Calculated properties

[RPBE ΔSCF on r2SCAN+rVV10 geometries] uncovered (111) face of rhodium, surface Rh atom (bonded to 9 Rh, and to Cl of the adsorbate; level with the adsorbate-free surface's top heavy atom; one of 6 alike) beside intact adsorbed WCl6, surface concentration Γ = 1.01 nm⁻² (remark: its lab check passed, but had no case like this; at best metastable, as a reacted form is lower): core-level Rh 3d5/2 binding energy (from the Fermi level, calibrated to one measured line) = 306.97 eV, core-level Rh 3d5/2 binding-energy shift (relative to the substrate's own line) = -0.25 eV